Crystal & Symmetry & Method & Remark & Energy of mixing from YSc3Ga2N6 and YAl3Ga2N6 in the Pmm2 structure [meV/atom] \\
\hline
YSc$_{2}$AlGa$_{2}$N$_{6}$ & Pmm2, #25 & DFT-PBE & doubtful: the cell and its end members may not have kept one structure & 18.71 \\